Simulation summary

Q: What does SCAN give for ordered Al0.25Ga0.75Sb (space group P-43m, no. 215) (remark: doubtful: it includes the strain energy of another functional's geometry)?
A: The mixing energy relative to GaSb and AlSb in the F-43m structure is 3.205 meV per atom.